{"formula": "Si3C2Ge", "sg": "Imm2", "xc": "GGA-PBE", "average DOS within approximately ±0.2 eV of the Fermi level [states/eV per atom]": 0.134}
{"formula": "D022-TiGa3", "case": "(100) surface plane, d_slab = 7.5 Å", "xc": "WC", "average DOS within approximately ±0.2 eV of the Fermi level [states/eV per atom]": 0.728}
{"formula": "Mo (molybdenum)", "case": "(110)-oriented slab, ≈9 Å thick, Mo → W substitution at the outermost Mo sites", "xc": "revPBE", "average DOS within approximately ±0.2 eV of the Fermi level [states/eV per atom]": 0.770}
{"formula": "In3NPAs", "sg": "P3m1", "xc": "GGA-PBEsol", "average DOS within approximately ±0.2 eV of the Fermi level [states/eV per atom]": 0.117}